Simulation summary

r²SCAN gives C_Si + H near the 4H-SiC/SiO2 interface (polar faces) (0.8 Å from the SiO2/4H-SiC(0001) Si-face interface (interface 1), on the 4H-SiC side) (remark: one site in one model; one charge is only metastable; the passivant doesn't stay bonded at the defect; includes a wider rearrangement of the stack; its depth differs with its charge; the same calculation in HSE06 missed its lab check) a position of the +3/+1 charge transition level relative to the valence-band maximum of 4H-SiC of -0.38 eV and a position of the +2/+1 charge transition level relative to the valence-band maximum of 4H-SiC of -1.20 eV.